DFT results

vdW-DF2 gives trigonal Cs₂I₆LiV (P3̄m1, No. 164) (uniaxial strain ε = +2% along [0001]) a near-Fermi-level density of states (DOS, window half-width ≈ 0.2 eV) of 0.724 states/eV per atom, a spin polarization near E_F of 99.31 %, a largest local magnetic moment (spin contribution) of 2.188 μB, an E(ε) − E(0) of 1.292 meV atom⁻¹ and a uniaxial stress (tension positive) of 0.470 GPa.
HISS+SOC predicts that Zr3TiC2Ga2 (P3m1) has a near-Fermi-level density of states (DOS, window half-width ≈ 0.2 eV) of 0.231 states/eV per atom.
OFR2 gives rhombohedral Hf₂RhV₃ (R3̄m, No. 166) a near-Fermi-level density of states (DOS, window half-width ≈ 0.2 eV) of 0.611 states/eV per atom.
HSE06 gives monoclinic AgNb₄Ru₅ (C2/m, No. 12) a near-Fermi-level density of states (DOS, window half-width ≈ 0.2 eV) of 0.373 states/eV per atom.
BEEF-vdW gives cubic bismuth monotelluride (BiTe) (Fm3̄m, No. 225) a near-Fermi-level density of states (DOS, window half-width ≈ 0.2 eV) of 0.871 states/eV per atom, a Hill shear modulus of 8.69 GPa, an isotropic Young's modulus in the Voigt–Reuss–Hill (VRH) scheme of 24.40 GPa, an elastic modulus C11 of 95.33 GPa, an elastic modulus C12 of 16.14 GPa and an elastic modulus C44 of 0.68 GPa.
r2SCAN predicts that orthorhombic ordered TaGa₀.₇₅Al₀.₂₅ (Pmm2, No. 25) has a near-Fermi-level density of states (DOS, window half-width ≈ 0.2 eV) of 0.221 states/eV per atom, a Hill shear modulus of 79.22 GPa, an isotropic Young's modulus in the Voigt–Reuss–Hill (VRH) scheme of 207.3 GPa, a Hill-averaged Poisson ratio of 0.308, a polycrystalline P-wave velocity of 4.825 km s⁻¹ and a polycrystalline transverse sound velocity of 2.541 km s⁻¹.
BEEF-vdW predicts that LaCr2Si2 (I4/mmm) (-0.8% uniaxial strain along [110]) has a near-Fermi-level density of states (DOS, window half-width ≈ 0.2 eV) of 0.519 states/eV per atom and a largest local magnetic moment (spin contribution) of 2.272 μB.
r2SCAN predicts that rhombohedral Cd₄PbTe₅ (R3̄m, No. 166) (remark: doubtful) has a near-Fermi-level density of states (DOS, window half-width ≈ 0.2 eV) of 0.235 states/eV per atom.